| Crystal | Case | Theory | Remark | ¹¹⁵In NMR quadrupolar coupling parameter C_Q [MHz] |
|---|---|---|---|---|
| low-density a-InGaZnO4 model with ρ = 5.24 g·cm⁻³ | In atom (bonded to 6 O; 3.91 Å from the defect) at an O vacancy (charge 0; the missing O was bonded to 1 In, 1 Ga and 2 Zn; nearest metals Ga at 1.5 Å, In at 1.9 Å, Zn at 2.4 Å, Zn at 2.5 Å and Zn at 3.6 Å) | HSE06 on r2SCAN geometries | such values missed their lab check, which had only other elements; a learned potential made the glass | -272 |